TaRu6Al5 (#65) by DFT-PBEsol => a-axis length 4.260 angstrom, cell length b 12.72 angstrom, lattice parameter c 6.014 angstrom, volumetric mass density 9.397 g/cc, average nearest-neighbor distance 2.581 angstrom